hydroxylated anatase TiO2(001), with 4.7 terminal OH per nm², surface Ti atom (bonded to 6 O; 1.5 Å below the adsorbate-free surface's top heavy atom) beside the adsorbed product of the step O-Ti(OMe)3* + H2O → O-Ti(OH)(OMe)2* + MeOH (earlier: Ti(OMe)4 monomer binds at O-H and loses OMe as MeOH), coverage 0.78 per nm² / HSE06 ΔSCF on r2SCAN+rVV10 geometries (remark: its lab check passed, but had no case like this; the real surface's full reconstruction is left out; the product may have lower forms; less sure for a transition metal in a compound) / core-level Ti 2p3/2 binding-energy shift (relative to the substrate's own line) -0.01 eV
bare TiN(100), surface Ti atom (bonded to 5 N, and to Cl of the adsorbate; level with the adsorbate-free surface's top heavy atom; one of 4 alike) beside intact adsorbed GeCl4, coverage 0.86 per nm² / PBEsol ΔSCF on r2SCAN+rVV10 geometries (remark: its lab check passed, but had no case like this; partly dissociated, with a bond stretched by over 18%) / core-level Ti 2p3/2 binding-energy shift (relative to the substrate's own line) 0.23 eV